At the DFT-PBEsol level, Au₂Cr (#139) (+1.2% uniaxial strain along [001]) shows a strain averaged over the two transverse directions of -0.479 %.

At the DFT-r2SCAN level, Hf₃N₆Ta₂W (#156) (+1.5% uniaxial strain along [11-20]) shows a strain averaged over the two transverse directions of -0.384 %.

According to DFT-r2SCAN, ordered CsHgBrI₁.₅Cl₀.₅ (#6) (+1.6% uniaxial strain along [001]) has a strain averaged over the two transverse directions of -0.188 %.

According to DFT-r2SCAN, Al₂GaO₆Sc (#164) (+3% uniaxial strain along [0001]) has a strain averaged over the two transverse directions of -0.670 %.

According to DFT-HSE06, CdGa4Sb4S (R3m) (+0.8% uniaxial strain along [11-20]) has a strain averaged over the two transverse directions of -0.185 %.

According to DFT-r2SCAN, CNb (#187) (-1.6% uniaxial strain along [0001]) has a strain averaged over the two transverse directions of 0.356 %.

According to DFT-r2SCAN, Ag₃In (#139) (-0.8% uniaxial strain along [001]) has a strain averaged over the two transverse directions of 0.343 %.

According to DFT-r2SCAN, Al₃Hf₂Ti₂ (#191) (+3% uniaxial strain along [1-100]) has a strain averaged over the two transverse directions of -0.539 %.

According to DFT-HSE06, AgF₇In₂ (#166) (-0.75% uniaxial strain along [0001]) has a strain averaged over the two transverse directions of 0.182 %.

According to DFT-PBEsol, RuCo6Ag3 (P3m1) (+3.6% uniaxial strain along [1-100]) has a strain averaged over the two transverse directions of -1.035 %.

At the DFT-r2SCAN level, ordered Hg₀.₈Zn₀.₂Se₀.₂Te₀.₈ (#160) (+1% uniaxial strain along [0001]) shows a strain averaged over the two transverse directions of -0.290 %.

According to DFT-r2SCAN, CCu₃S₄ (#121) (-0.5% uniaxial strain along [001]) has a strain averaged over the two transverse directions of 0.190 %.

At the DFT-r2SCAN level, Ba3ZnSe4 (R-3c) (+0.8% uniaxial strain along [0001]) shows a strain averaged over the two transverse directions of -0.160 %.

At the DFT-PBEsol level, AlMn (#123) (+1.5% uniaxial strain along [110]) shows a strain averaged over the two transverse directions of -0.567 %.

According to DFT-r2SCAN, InPd₆Te (#123) (+1% uniaxial strain along [110]) has a strain averaged over the two transverse directions of -0.364 %.

At the DFT-r2SCAN level, Al₂MgSiZn (#107) (+3% uniaxial strain along [110]) shows a strain averaged over the two transverse directions of -0.905 %.